Computed values

## CsCl-type NiAl, (110)-oriented surface, 6.1 Å film
PBE results
average DOS within approximately ±0.2 eV of the Fermi level: 0.538 states/eV per atom

## monoclinic Mg<sub>2</sub>GeSiN<sub>4</sub> (No. 4), Fe<sub>Si</sub>, 1 in 4
PET-OMat-S (machine-learned potential) results
ΔE<sub>sub</sub>: 4.71 eV

## Be3Zn3S4Se2 (Cm), (010) surface, 5.6 Å film
HSE06@PBE results
computed minimum direct band gap: 3.344 eV

## tetragonal CsCo<sub>2</sub>As<sub>2</sub> (cesium cobalt arsenide) (No. 139), Ni<sub>Co</sub>, 1 in 10
PET-OMat-S (machine-learned potential) results
ΔE<sub>sub</sub>: 0.15 eV

## monoclinic MoTe<sub>2</sub>, 2D sheet, 1 layer
LDA (VWN) results
computed VBM–CBM gap: 0.00 eV
experimental value: MoTe2 (1T', P21/m): optical gap 0.06 eV (monolayer, mechanically exfoliated, approximate, FTIR absorption)

## hexagonal AlVC<sub>2</sub> (aluminum vanadium carbide) (No. 186), v<sub>Al</sub><sup>0</sup>, 32-atom cell, from the pure elements
PBEsol results
defect formation enthalpy ΔH<sub>f</sub>: 6.72 eV

## ScNbP2Br2 (Pm), sheet, 3 layers
LDA results
remark: doubtful
EA: 5.09 eV

## wurtzite HgTe, V<sub>Hg</sub><sup>0</sup>, 36-atom cell, Hg-rich
PBEsol results
defect formation enthalpy ΔH<sub>f</sub>: 1.44 eV

## PbSi4Ge5 (I-4m2), (100) surface, 6.1 Å film
PBE results
remark: doubtful: the cells may differ in a second way, such as a distortion that only some of them made, so their differences needn't come from the stated change
average DOS within approximately ±0.2 eV of the Fermi level: 0.278 states/eV per atom

## Co, (110) film, about 9 Å thick, with Fe for the outermost Co
LDA results
computed VBM–CBM gap: 0.00 eV

## Bi<sub>6</sub>Sb<sub>2</sub>Se<sub>7</sub>S<sub>5</sub>, 2D sheet
PBEsol results
remark: doubtful
ionization potential: 5.87 eV

## ZrO2, (100) film, about 8 Å thick
MS2 results
ionization potential: 7.44 eV